Simulation summary

PBEsol run on clean 2×1-reconstructed Si(001) surface, band of the umbrella of SiH3 bonded to Si (one mode per cell) at the reacting site after the step Si2H6(g) → Si2H5* + H* (at neighbouring atoms of two dimers in one row (bare Si and bare Ge)), cell area 2.4 nm² (remark: the product may have lower forms) finished: harmonic wavenumber = 757 cm-1
rev-vdW-DF2 run on α-cristobalite SiO2(101) with a single-silanol density of 4.9 nm⁻², band of the O-H stretch of weakly hydrogen-bonded OH bonded to Si (one mode per cell) at the reacting site after the step O-MoCl4* + H2O → O-MoCl3(OH)* + HCl (earlier: MoCl5 binds at O-H and loses Cl as HCl), cell area 1.6 nm² (remark: such values missed their lab check in r2SCAN+rVV10; the product may have lower forms) finished: harmonic wavenumber = 3433 cm-1
rev-vdW-DF2 run on β-Si3N4(0001) with NH2 and NH coverages of 6.0 and 6.0 nm⁻², band of the rock of CH2 bonded to C and Si (mixed with the rock of CH3 bonded to C; the higher in wavenumber of 2 such; one mode per cell) at the reacting site after the step N-H* + Si(nPr)Cl3 → N-Si(nPr)Cl2* + HCl, cell area 1.5 nm² (remark: such values missed their lab check in r2SCAN+rVV10; the product may have lower forms) finished: harmonic wavenumber = 795 cm-1
r2SCAN run on molybdenite (MoS2) in P63/mmc, N-H pair (N_S–H_i), 2H polytype, at the measured lattice, charge 0, C3v symmetry, local vibrational mode: the 5th highest of 5, mostly of atoms other than the defect's H and N, in a phonon gap (remark: its lab check passed, but had no case like this) finished: harmonic wavenumber = 249 cm-1